DFT results

We ran r2SCAN+rVV10 on AgMg2AlTe4 in I-42m and found that its compression modulus is 43 GPa.
We ran r2SCAN+rVV10 on K2ScCuP2 in P-4m2 and found that its compression modulus is 39 GPa.
When Cd2Si3Se8 in P-4 is calculated with r2SCAN meta-GGA, the compression modulus is 30 GPa.
When Ni15Zn12Al2As2 in P2/m is calculated with r2SCAN meta-GGA, the compression modulus is 161 GPa.
When scandium orthotantalate (ScTaO4) in P-421m is calculated with r2SCAN meta-GGA, the compression modulus is 217 GPa.
We ran r2SCAN+rVV10 on Nb4KrF22 in P-1 and found that its compression modulus is 12 GPa.
When Ca3TeSeS in P63mc is calculated with r2SCAN+rVV10, the compression modulus is 52 GPa.
We ran r2SCAN meta-GGA on CsOs2As2 in I4/mmm and found that its compression modulus is 57 GPa.
We ran r2SCAN meta-GGA on MgTa2C in P-3m1 and found that its compression modulus is 143 GPa.
We ran r2SCAN meta-GGA on MnFe3As4 in Pm and found that its compression modulus is 75 GPa.
When Co2Ir3 in P63/mmc is calculated with r2SCAN meta-GGA, the compression modulus is 301 GPa.
When Li3GeBO5 in Pna21 is calculated with r2SCAN meta-GGA, the compression modulus is 103 GPa.
We ran r2SCAN meta-GGA on Ti7In2Ga2B8 in Pmn21 and found that its compression modulus is 162 GPa.
When CsSiAsTe in P-1 is calculated with r2SCAN meta-GGA, the compression modulus is 13 GPa.
We ran r2SCAN+rVV10 on TlZn8Te6Se3 in P1 and found that its compression modulus is 50 GPa.
We ran r2SCAN+rVV10 on Lu3Cu3Sb4 in I-43d and found that its compression modulus is 90 GPa.
We ran r2SCAN+U on Ca27Mn4SnO32 in Cmmm and found that its compression modulus is 121 GPa.
We ran r2SCAN meta-GGA on SnAs2O7 in P21 and found that its compression modulus is 51 GPa.
When Ca9As2Se6 in P-31m is calculated with r2SCAN meta-GGA, the compression modulus is 42 GPa.
We ran r2SCAN meta-GGA on Ti2NiAg2 in I4/mmm and found that its compression modulus is 121 GPa.
When Ni2TiSi2O8 in P21 is calculated with r2SCAN+U, the compression modulus is 125 GPa.
When Tl2WO6 in P2/c is calculated with r2SCAN+U, the compression modulus is 98 GPa.
When Ni5Te3 in Pmmn is calculated with r2SCAN meta-GGA, the compression modulus is 98 GPa.
We ran r2SCAN meta-GGA on Zr6Tc3Ni13Si7 in R3m and found that its compression modulus is 207 GPa.
We ran r2SCAN+rVV10 on CsRbNi9In11 in P-3m1 and found that its compression modulus is 43 GPa.
When Hf4Ga3 in I-43d is calculated with r2SCAN meta-GGA, the compression modulus is 120 GPa.
When Cu2MgSiTe4 in I-4 is calculated with r2SCAN+rVV10, the compression modulus is 54 GPa.
When BaCuGa in I41md is calculated with r2SCAN meta-GGA, the compression modulus is 42 GPa.
When LiNi3O4 in Pm-3m is calculated with r2SCAN meta-GGA, the compression modulus is 207 GPa.
We ran r2SCAN meta-GGA on blossite (copper(II) pyrovanadate) and found that its compression modulus is 81 GPa. Experimentally, Cu2V2O7 (phase not stated) has a bulk modulus of 64 GPa.
When AgAlO2 in Pna21 is calculated with r2SCAN+rVV10, the compression modulus is 125 GPa.
When Hf2GeTe2 in R-3m is calculated with r2SCAN+D4, the compression modulus is 40 GPa.